Calculated properties

| Crystal | Space group | System | Method | Remark | Result |
|---|---|---|---|---|---|
| ZnO (zinc monoxide) | - | copper substituting for zinc neighboring tin substituting for zinc, most favourable atomic arrangement for each defect charge | r²SCAN | not checked against measurements | relaxation volume for q = +2, E$_{F}$ at the VBM 12.6 Å^3; relaxation volume ΔV$_{rel}$ of the +2 charge state, Fermi energy at the conduction band edge 15.9 Å^3; dΔE_f/dε for (001) in-plane biaxial strain (positive in tension), q = +2, ε$_{F}$ = 0 at the VBM -141 meV/%; lowest slope of formation energy vs. tensile strain among defect orientations, uniaxial stress along [100], charge +2, Fermi level at the valence band maximum -45 meV/%; maximum strain derivative of the defect formation energy over orientations, uniaxial tension along [100], charge state +2, Fermi level at the VBM -23 meV/% |
| clean Cu(111) surface | - | C atom (in C2H6N; bonded to 3 H and N; one of 2 alike) of the adsorbed product of the step Ta(NMe2)5 → Ta(NMe2)4* + NMe2*, surface coverage 1.14 nm⁻² | RPBE ΔSCF on r2SCAN+rVV10 geometries | its lab check passed, but had no case like this; the product may have lower forms; the hole is probably overscreened in this small cell | C 1s BE (vs. E$_{F}$, one-point calibration to experiment) 285.31 eV |
| GaN (gallium mononitride) | - | fluorine substituting for nitrogen neighboring lithium substituting for gallium, charge 0, Cs symmetry, local vibrational mode: the 3rd highest of 6, mostly of atoms other than the defect's Li and F, in a phonon gap | r²SCAN | its lab check passed, but had no case like this | wave number within the harmonic approximation 514 cm⁻¹; harmonic mode frequency ω (72-site supercell, Brillouin zone sampled at one point) 505 cm⁻¹; harmonic vibrational wavenumber after ⁷Li → ⁶Li substitution of the defect Li atom 515 cm⁻¹ |
| β2 phase of the otherwise clean GaAs(001)-(2×4) surface | - | reaction PH2* + H* → PH* + H2(g) (elimination from an adsorbed fragment; the group's H leaves with the other site's H) at a threefold atom at the trench's edge and the dimer atom that it bears (Ga-PH2 and As-H), in-plane supercell area 2.55 nm² | rev-vdW-DF2//r2SCAN+rVV10 | not checked against measurements | activation energy E$_{a}$ 1.86 eV |
| bare In0.5Ga0.5As(110) | - | N atom (bonded to 2 H and N, and to Ga of the surface) of intact adsorbed N2H4, coverage 0.69 per nm² | r2SCAN ΔSCF on r2SCAN+rVV10 geometries | its lab check passed, but had no case like this; the alloy is an ordered stand-in | E$_{B}$(N 1s) (adsorbate-free surface E$_{vac}$ = 0, calibrated to one experimental line) 405.71 eV |
| a-Si$_{3}$N$_{4}$ with NH$_{2}$ and NH surface densities of 4.3 and 4.3 nm⁻² | - | band of the Si-N stretch of NH2 bonded to Si (3 modes per cell) at the reacting site before the step N-H* + Hf(NMe2)4 → N-Hf(NMe2)3* + HNMe2, 1.2 nm² per periodic cell | GGA-PBEsol | such values missed their lab check in r2SCAN+rVV10; one small patch, and a learned potential made the glass | intensity-weighted harmonic frequency ΣI_iω_i/ΣI_i 808 cm⁻¹ |
| BCl3 adsorbed on bare Nb(110) | - | coverage 0.81 per nm², intact | r2SCAN+rVV10 | at best metastable, as a reacted form is lower in r2SCAN+rVV10 | shortest bond length between an B atom of the adsorbate and an Nb atom of the surface 2.47 Å; shortest bond length between an Cl atom of the adsorbate and an Nb atom of the surface 2.56 Å; largest change in d(B–Cl) from the free to the adsorbed molecule 0.162 Å |
| amorphous multicomponent oxide with In, Ga and Zn cations in a mole ratio of 1:4:1 | - | O atom (bonded to 3 Ga; 3.49 Å from the defect) at an O vacancy (charge +2; the missing O was bonded to 3 Ga; nearest metals Ga at 2.4 Å, Ga at 2.7 Å, Ga at 2.9 Å, Ga at 3.3 Å and Ga at 3.5 Å) | r²SCAN | not checked against measurements; a learned potential made the glass; without the cell's charged background, about 0.2 eV higher per unit of positive charge; with the core hole its sign may differ | initial-state ΔBE(O 1s) vs. the O mean in the defect-free film -0.18 eV; O 1s binding energy shift in the initial-state approximation, relative to the same atom without the defect -0.07 eV |
| the reaction Ru(Me-amd)2(CO)2* → Ru(CH3NC(CH3)NCH2)(Me-amd)(CO)2* + H* on Ru(0001) precovered with 7.5 O per nm² | - | 1.59 nm² cell, Me-amd: N,N'-dimethylacetamidinate | r2SCAN+rVV10//rev-vdW-DF2 | the same calculation in rev-vdW-DF2 missed its lab check on clean surfaces' barriers | E$_{a}$ from the adsorbed reactant 0.51 eV; apparent activation barrier, referenced to the gas-phase reactant -3.80 eV |
| Ge–Ge bond scission in the Ge model cluster Ge(GeH$_{3}$)(OH)$_{2}$–GeH$_{3}$ by F⁻(aq) | - | 4 additional explicit water molecules, 1 M etchant, associative mechanism | ωB97M-V/SMD//B3LYP-D4 | this method missed its lab check; the change with temperature is unreliable; ωB97M-V's barriers for Ge and SiGe are far above those from measured etch rates | Gibbs free energy of activation ΔG‡ at 80 °C for the greatest climb from the reactants or any previously reached minimum 121.2 kJ/mol; log10 of the per-bond transition state theory rate in s⁻¹ at 80 °C in 1 M etchant -5.1 |
| single Al atom adsorbed on monolayer 1T-HfS$_{2}$ | - | - | r2SCAN+rVV10 | this method missed its lab check on barriers; may depend on the cell and k-mesh | lowest-barrier direction's hop activation energy 0.162 eV |
| combined attack of H$_{3}$PO$_{4}$ and H$_{3}$O⁺ on a Si(OSiH$_{3}$)$_{2}$(OH)-OSiH$_{3}$ cluster representing SiO$_{2}$ with Si–O bond rupture in aqueous medium | - | 1 M pre-complexed etchant, +3 explicit H2O, associative route | ωB97M-V/C-PCM//B3LYP-D4 | this method missed its lab check; in ωB97M-V/SMD it lies below a neighboring minimum, so is no barrier from that side | free energy at 25 °C of the third activated complex (cleavage of the Si-O bond) with the separated reactants taken as zero 70.5 kJ/mol |
| clean Mo(110) surface | - | band of the torsion of CH3 bonded to three Mo (mixed with the rock of CH3 bonded to three Mo; one mode per cell) at the reacting site after the step AlMe3 → AlMe2* + Me*, 1.1 nm² per periodic cell | GGA-PBEsol | not checked against measurements; the product may have lower forms | infrared band strength per cell for out-of-plane polarisation 0.0 km/mol |
| alpha-quartz silicon(IV) oxide | - | zirconium substituting for silicon neighboring a missing silicon atom, M$_{tot}$ = 1 μ_B at q = +1, M$_{tot}$ = 0 μ_B at q = 0 | HISS + one-dimensional multiphonon theory with HSE06 coupling | the carrier changes its orbital on the way; from an extrapolated curve; near or past the s-wave limit, so it only shows fast capture; such values missed their lab check badly, and real capture can be far faster | direct NMP hole capture cross section, 300 K, charge state 0 1.2e-14 cm² |
| [Ge(H$_{2}$PO$_{4}$)(OH)(H$_{2}$O)] species in an aqueous medium | - | trigonal pyramidal, singlet, ligand bound by 1 phosphoryl O, protonated at phosphoryl O ×2; ligand, in any protonation state: phosphate | ωB97M-V/SMD//B3LYP-D4 with no outer waters | - | partial charge on Ge from IAO population analysis 0.94 e; total IAO charge on coordinated H$_{2}$PO$_{4}$ -0.64 e; hydroxo ligand charge q(OH) from IAO population analysis -0.45 e; q$_{IAO}$(H2O ligand) 0.14 e; IAO charge on the most positive H 0.444 e |
| Ge$_{4}$Se$_{3}$S | No. 2 | chlorine substituting for selenium, ordered alloy, Wyckoff position 2i, coordinated by 3 Ge at an average distance of 2.56 Å | DD-RSH-CAM | this method missed its lab check | charge-state transition level (+/-) under the CBM 0.13 eV |
| rhombohedral perovskite lanthanum aluminium oxide | - | vanadium substituting for aluminum, M$_{tot}$ = 2 μ_B at q = 0, M$_{tot}$ = 3 μ_B at q = -1 | HSE | such barriers missed their lab check, and real ones can be far lower | classical thermal barrier for electron capture from the 1D configuration-coordinate model, starting charge state 0 0.01 eV; Marcus-theory energy barrier to electron capture, initial charge 0 0.01 eV |
| gas-phase dissociative ionization e⁻ + ZnMe2(NHMe2) → ZnMe(NHMe2) + CH3⁺ + 2 e⁻ | - | - | CCSD(T)//ωB97X-D3(BJ) | not checked against measurements | reaction threshold energy from thermochemistry at 0 K 13.03 eV |
| CH$_{2}$NH$_{2}$(ads) on Ni$_{2}$Al$_{3}$(10$\bar{1}$1) with Al termination | - | - | r2SCAN+rVV10//rev-vdW-DF2 | the same calculation in rev-vdW-DF2 missed its lab check | reaction energy to form it from the gases CH$_{4}$, NH$_{3}$ and H$_{2}$ -0.30 eV |
| layered hexagonal (held flat) GaN with Be on 8.33% of the cation sites and Si on 8.33% of the cation sites | - | stress-free, one quasi-random Ga40Be4Si4N48 cell | LDA | not checked against measurements | a lattice parameter 3.216 Å; cell length c 4.664 Å |
| pristine (110) surface of rutile TiO$_{2}$ | - | ordered monolayer of the carboxylic acid C12H24O2 (R-COOH → RCOO* + H*, R = undecyl, H* on a surface anion), surface density 3.49 molecules per nm², 2 in each cell | r2SCAN+rVV10 on rev-vdW-DF2 geometries | this kind of calculation missed its lab check; sensitive to the slab's thickness; such changes were mostly too negative | work function shift relative to the uncoated surface, from the vacuum potential step in the absence of band bending -1.24 eV |
| Co(0001) clean surface | - | reaction WF6 → WF5* + F* (dissociative adsorption), in-plane supercell area 0.84 nm² | RPBE//r2SCAN+rVV10 | r2SCAN+rVV10 missed its lab check on barriers; a higher saddle may lie on the way; the saddle covers only a later part of the step; the saddle covers only part of the step | reverse barrier height E$_{b}$,rev 0.20 eV |
| reaction Ir(MeCp)(chd)* → Ir(cyclo[C(CH2)CHCHCHCH])(chd)* + H* on Ir(211) precovered with 7.7 O per nm² | - | 1.82 nm² cell, chd: 1,3-cyclohexadiene | r2SCAN+rVV10//rev-vdW-DF2 | the same calculation in rev-vdW-DF2 missed its lab check on clean surfaces' barriers; an adsorbate's ring lies on the surface, and has nearly left its metal; an adsorbed state may be short-lived | E$_{a}$ from the adsorbed reactant 0.87 eV |
| the gas-phase ligand exchange NbF5 + Ga(CH3)3 → Nb(CH3)F4 + Ga(CH3)2F | - | - | collision-limit rate theory on r2SCAN-D4//ωB97X-D3(BJ) | not checked against measurements; no saddle was found, and the real rate may be far lower | upper bound on log10(k$_{∞}$/cm³ molecule⁻¹ s⁻¹) at 100 °C -13.1; upper bound on log10(k$_{∞}$/cm³ molecule⁻¹ s⁻¹) at 200 °C -12.1; upper bound on log10(k$_{∞}$/cm³ molecule⁻¹ s⁻¹) at 300 °C -11.4; upper bound on log10(k$_{∞}$/cm³ molecule⁻¹ s⁻¹) at 400 °C -10.9 |